Crystal & System & Functional & Distance from the H atom to its nearest neighbour, Pb (charge +1) [Å] & Displacement of the H atom from the lattice site (charge +1) [Å] \\
\hline
B1 PbS & point defect $\mathrm{H_{S}}$ & DD-RSH-CAM & 2.26 & 0.93 \\